Simulation summary

crystal; space group; system; theory; electron affinity (EA) [eV]
RhO2; P42/mnm; (001) surface, 6.2 Å film; PBE; 5.2
MgGeN2; P3m1; (11-20) surface, 9.6 Å film; PBE+D3; 3.9
InN; -; film, in (110) orientation,, ca. 11 Å thick, outermost indium exchanged for boron; MS2; 5.8
PbFBr(100) surface; No. 129; 4.1 Å thick layer; rev-vdW-DF2; 3.6